Computed values

Within GLLB-SC, Ge1 In1 Na1 S4 in P6$_3$, No. 173 (remark: doubtful) is found to have a hole eff. mass (directional harmonic avg.) of 1.550 mₑ.
TaMo2GeSi5 in Cm was studied in r2SCAN meta-GGA, where its DOS within ~0.2 eV of E$_F$ equals 0.289 states/eV per atom.
rock-salt TiN in Fm-3m (-1.5% biaxial strain in the (110) plane) was studied in MEAM (force field), where its min. optical phonon freq. at Γ (imag. as negative) equals 543.5 cm⁻¹.
Within DFT (PBEsol), tetragonal perovskite BTO ((100) in-plane biaxial strain of +1.6%) is found to have a strain-induced change in total energy of 4.577 meV/atom and an avg. in-plane stress (+ = tension) of 3.439 GPa.
Al1 As2 Ga2 Sb1 in Cm, No. 8 was studied in DFT (PBEsol), where its conduction-band effective mass equals 0.03 mₑ.
In2 N1 P1 in P$\bar{4}$m2, No. 115 (at the lattice parameters of In$_2$NAs) was studied in DFT (PBEsol) (remark: without LO-TO splitting), where its highest phonon wavenumber at q = 0 (without LO–TO splitting) equals 406 cm⁻¹.
ordered Na$_{0.5}$K$_{1.5}$S in Fd$\bar{3}$m, No. 227 was studied in PW91, where its conduction-band effective mass equals 0.33 mₑ.
Ni3 O6 S1 in R3, No. 146 was studied in PET-OMat-S (machine-learned potential), where its min. optical phonon freq. at Γ (imag. as negative) equals 153.9 cm⁻¹.
ordered HgSe$_{0.5}$Te$_{0.5}$ in R3m, No. 160 was studied in DFT (PBEsol) (remark: without LO-TO splitting), where its highest phonon wavenumber at q = 0 (without LO–TO splitting) equals 160 cm⁻¹.
Within r2SCAN meta-GGA, In4Ga2As3Sb3 in C2 (-1.2% uniaxial strain along [001]) is found to have a mean atomic volume of 29.4 Å³/atom.
Within r2SCAN+rVV10, Mg2 O8 Ti3 in P6$_3$mc, No. 186 (at the lattice parameters of Mg$_2$Zr$_3$O$_8$) is found to have a conduction-band effective mass of 3.19 mₑ.
AlGa3O6 in R3 was studied in DFT (PBE) (remark: doubtful: it includes the strain energy of another functional's geometry), where its formation energy from the elements equals -2.06 eV atom⁻¹.
Within DFT (PBE), anti-NiAs-type niobium mononitride (remark: without LO-TO splitting) is found to have a highest phonon wavenumber at q = 0 (without LO–TO splitting) of 635 cm⁻¹.
Ag3 Sb1 Te4 in Pm$\bar{3}$m, No. 221 was studied in PET-OMat-S (machine-learned potential), where its K$_0$ equals 56 GPa.
As measured, unstrained Se (hexagonal, P3121) has a band gap of 1.74 eV (300 K). Se in Pm-3m (+3.6% biaxial strain in the (001) plane) was studied in r2SCAN+D3(BJ), where its calculated band gap equals 0.00 eV.
Ge1 Pd3 Pt3 Si2 in Amm2, No. 38 ((001) in-plane biaxial strain of -2.4%) was studied in PET-OMat-S (machine-learned potential), where its mean atomic volume equals 15.1 Å³/atom.